DFT results

Crystal; Symmetry; Functional; Result
SrBi2Se4; Cmcm; r2SCAN+rVV10; "calculated minimum vertical gap between the valence and conduction bands 0.97 eV; calculated fundamental gap including spin–orbit effects 0.21 eV"
Sr2SnBiP (strontium tin bismuth phosphide); P21/m, #11; r2SCAN+rVV10 shifted to the HSE06 gap; "calculated optical absorption onset relative to Eg 0.43 eV; direct optical absorption onset E_onset at 10 μm⁻¹ 1.69 eV; direct optical absorption coefficient α at λ = 589 nm 34 per μm; ideal PCE at 0.5 μm absorber thickness (direct transitions only) 13.6 %"
RaHI; P4/nmm, #129; r2SCAN+rVV10; "average partial charge on radium by Bader partitioning 1.50 e; average partial charge on hydrogen by Bader partitioning -0.73 e; average partial charge on iodine by Bader partitioning -0.77 e"
Rb3Bi2NpS6 (rubidium bismuth neptunium sulfide); C2/m, #12; HSE06; calculated minimum vertical gap between the valence and conduction bands 2.13 eV
Hf-W-Zn compound Hf2WZn; P4/mmm, #123; r2SCAN; "optical reflectivity R at 450 nm 44 %; optical reflectivity R at 550 nm 44 %; optical reflectivity R at 633 nm 45 %; optical reflectivity R at 650 nm 45 %"
Sc3Zr2Ag3; Immm; r2SCAN; "Im ε_inter at ħω = 0.5 eV 76; Im ε_inter at ħω = 0.75 eV 52; Im ε_inter at ħω = 1 eV 29; Im ε_inter at ħω = 1.25 eV 20; Im ε_inter at ħω = 1.5 eV 25; Im ε_inter at ħω = 2 eV 15"
(NH4)2Fe3(P2O7)2·2H2O; P21/c, #14; r2SCAN+U+rVV10; hole effective mass along b 14 m_0
LuGaO3 (lutetium gallium oxide); P63/mmc, #194; r2SCAN; "5d-projected electron count per Lu site in the occupied bands 1.2; Lu 5d-band center vs. VBM (occupied states) -3.01 eV; 4f-projected electron count per Lu site in the occupied bands 14; Lu 4f-band center vs. VBM (occupied states) -1.78 eV; 4s-projected electron count per Ga site in the occupied bands 0.5; Ga 4s-band center vs. VBM (occupied states) -5.83 eV"
NaCuScTe3 (sodium copper scandium telluride); P21/m, #11; r2SCAN+rVV10; "3d-projected electron count per Cu site in the occupied bands 9.7; copper 3d band centre (filled states only, Fermi level at zero) -2.48 eV; 3d-projected electron count per Sc site in the occupied bands 1.8; scandium 3d band centre (filled states only, Fermi level at zero) -1.94 eV; 5s-projected electron count per Te site in the occupied bands 1.8; tellurium 5s band centre (filled states only, Fermi level at zero) -10.68 eV"
Ba-Rh-Sn compound Ba3Rh4Sn4; I-43m, #217; r2SCAN; N(EF) with SOC 0.51 per eV per atom
Mg3P2; Ia-3; r2SCAN shifted to the HSE06 gap; "direct optical absorption coefficient α at λ = 589 nm 0.00 per μm; ideal PCE at 0.5 μm absorber thickness (direct transitions only) 3.7 %"
Nb-V-Fe compound Nb2VFe3; P63/mmc, #194; r2SCAN; "d ln M/d ln V 1.24; K 186 GPa"